Computed values

hexagonal Mg2ZnO3 (space group P-6m2), -1% (0001) biaxial strain; PET-OMAD-S (machine-learned potential); total energy per atom referenced to zero strain: 1.780 meV/atom; mean in-plane normal stress in the tension-positive convention: -2.619 GPa
trigonal NaHf2N3 (space group P-3m1), -0.5% (0001) biaxial strain; BLYP; total energy per atom referenced to zero strain: 1.080 meV/atom; mean in-plane normal stress in the tension-positive convention: -2.289 GPa
tetragonal Mg2SSe (space group I-42d), -3% (001) biaxial strain; TPSS; total energy per atom referenced to zero strain: 7.003 meV/atom; mean in-plane normal stress in the tension-positive convention: -1.570 GPa
Mg2CdO3 (space group P-3m1), -1.6% biaxial strain in the (10-10) plane; PET-MAD-S 1.6 (machine-learned potential); total energy per atom referenced to zero strain: 5.559 meV/atom; mean in-plane normal stress in the tension-positive convention: -5.382 GPa